DFT results

When MgHfZnSn in Pmmm is calculated with r²SCAN, the real part of the dielectric function at 633 nm is 5.9 and the imaginary part of the dielectric constant at a wavelength of 633 nm is 21.

When Bi2CdF12 in P-1 is calculated with r2SCAN+rVV10, the in-plane conduction-band effective mass is 0.83 m0, the electron DOS effective mass is 0.80 m0, the Nc at room temperature is 1.8e+19 per cm³, the ΔE to next CB is 0.78 eV, the effective hole mass is 14 m0 and the effective mass of holes within the layers is 17 m0.

We ran r2SCAN+rVV10 on orthorhombic TaNiSe5 (tantalum nickel selenide) in Cmcm and found that its interband ε2 averaged over 800–2500 nm is 21.

We ran r²SCAN on SrScIn2 in P4/mmm and found that its real part of the dielectric function at 633 nm is -3.4 and its imaginary part of the dielectric constant at a wavelength of 633 nm is 22.

When tetragonal intermetallic Pd12CuSn3 in P4/mmm is calculated with r²SCAN, the dNN(Pd–Cu) is 2.71 angstrom, the Pd–Pd nearest-neighbor distance is 2.71 angstrom and the dNN(Pd–Sn) is 2.78 angstrom.

When tetragonal Fe3GeN in P-4m2 is calculated with r²SCAN, the magnetic moment per atom is 0.00 μ_B/atom.

We ran r²SCAN on monoclinic intermetallic Sc3Ru2Ga4 in C2/m and found that its reflectivity (450 nm) is 50 %, its reflectivity (550 nm) is 52 %, its reflectivity (633 nm) is 54 % and its reflectivity (650 nm) is 54 %.

When orthorhombic AgAl2OCl5 in Pbca is calculated with HSE, the calculated smallest valence-to-conduction band separation at the same k-point is 4.98 eV and the calculated fundamental gap including spin–orbit effects is 4.95 eV.